DFT results

formula	space group	case	theory	spin population summed over all N atoms [electrons]	spin population summed over all O atoms [electrons]	spin population summed over all Si atoms [electrons]
beta-Si3N4	P63/m	vacancy of Si next to interstitial O, charge +3, spin 1/2, about C1 symmetry	DD-PBE0 on HSE06 geometries	0.89	0.05	0.05